r2SCAN run on MoErO₄Cl [C2/m] finished: K/G = 3.92, longitudinal elastic wave velocity (v_l) = 4.67 km s⁻¹, v_t = 2.04 km s⁻¹, v_m = 2.30 km s⁻¹, Debye temp. = 267 K, minimum lattice thermal conductivity = 0.74 W/(m·K)
r2SCAN run on Bi₂IrHf₆ [P6̄2m] finished: 6p-projected electron count per Bi site in the occupied bands = 3.6, barycentre of the filled part of the Bi 6p band referenced to the Fermi energy = -3.91 eV